CdZn3S3Te (No. 8), -1.5% [100] uniaxial strain by GGA-PBEsol → volume 22.4 Å³ per atom
Mo2PtNi (No. 139) by r²SCAN → formation energy -0.13 eV per atom